Q: What does HSE06 give for a Nb-on-Zr substitution complexed with interstitial H in monoclinic ZrO<sub>2</sub> (charge +1, spin 1/2, about C1 symmetry, nucleus: Zr with 7 O at 2.05 to 2.28 Å, 3.43 Å from the atom with the most spin) (remark: not checked against measurements)?
A: The ⁹¹Zr nuclear quadrupole coupling constant (NQCC) is -24.9 MHz and the electric field gradient asymmetry parameter is 0.14.